According to DSH, cadmium(II) selenide (CdSe) in R3m, #160 has a calculated band gap of 1.7 eV. Experiment gives CdSe (phase not stated) a band gap of 1.74 eV (bulk material).

At the DFT (r2SCAN) level, BeHgZnTe3 in Imm2, #44 shows a calculated band gap of 1.2 eV.

According to DFT (PBEsol), Ag2CdGeTe2Se2 in C2, #5 ((100) biaxial strain, ε = -0.75%) (remark: doubtful: the gap is so narrow that the bands may be crossed or inverted) has a calculated band gap of 0.1 eV.

According to MGGAC, InAl2PN2 in P3m1, #156 (remark: doubtful: the gap is so narrow that the bands may be crossed or inverted) has a calculated band gap of 0.1 eV.

According to RS-DDH, Ag3In2GaO6 in C2/m, #12 has a calculated band gap of 2.0 eV.

At the HSE12s level, ZrRu2Zn in P4/mmm, #123 shows a calculated band gap of 0.0 eV.

At the hybrid DFT (HSE06) level, ordered In0.5Al0.5P0.5Sb0.5 in R3m, #160 (-1.2% [1-100] uniaxial strain) shows a calculated band gap of 0.2 eV.

According to hybrid DFT (HSE06), Na2AgBi in Cmcm, #63 has a calculated band gap of 0.8 eV.

According to DD-PBE0, Sr3Sc2Cu2O5S2 in I4/mmm, #139 has a calculated band gap of 3.3 eV. When it is measured, the band gap is 3.14 eV (undoped).

According to DFT (PBEsol), TaNbCo6 in P4/mmm has a calculated band gap of 0.0 eV.

At the hybrid DFT (HSE06) level, MgTl2SiSe4 in I-42m, #121 shows a calculated band gap of 1.2 eV.

According to WC, AuCuIn2Te4 in I-42m, #121 has a calculated band gap of 0.0 eV.

At the LC-ωPBE level, MoBr3 in C2/m (on the lattice of MoCl3) shows a calculated band gap of 8.3 eV.

At the hybrid DFT (HSE06) level, HfTa2W3C6 in P4mm, #99 (at the lattice parameters of HfTa2Nb3C6) shows a calculated band gap of 0.0 eV.

According to DFT (LDA), BeHgZn2S4 in R3m, #160 has a calculated band gap of 1.0 eV.

According to DD-PBE0, BaAg2SnS2Se2 in C2 (-1% biaxial strain in the (001) plane) has a calculated band gap of 1.2 eV.